PW91 predicts that zinc-blende InP (F-43m) (-1% biaxial strain in the (111) plane) has a hole effective mass (harmonic mean over directions) of 0.104 m0, an energy relative to the unstrained structure of 2.216 meV atom⁻¹ and an average in-plane stress (tensile positive) of -1.352 GPa. In experiments on unstrained InP (F-43m), the hole mass is 0.56 m_e (300 K). PBE gives zinc-blende CdS (F-43m) a modulus of rigidity (Hill average) of 17.41 GPa, an E<sub>VRH</sub> of 47.12 GPa, a second-order elastic constant C<sub>11</sub> of 66.52 GPa, a second-order elastic constant C<sub>12</sub> of 46.91 GPa and a second-order elastic constant C<sub>44</sub> of 25.56 GPa. In the lab, CdS (hexagonal, P63mc) shows a shear modulus of 15 GPa (polycrystal, 293 K) and a Young's modulus of 42 GPa (293 K, polycrystal average from single-crystal data). PBEsol gives TiNbN (P3m1) a formation energy per atom of -1.2 eV per atom. PBE predicts that aluminum nitride (under 2 GPa pressure) has a frequency of the lowest Γ-point optical mode (negative values denote imaginary frequencies) of 237.0 1/cm.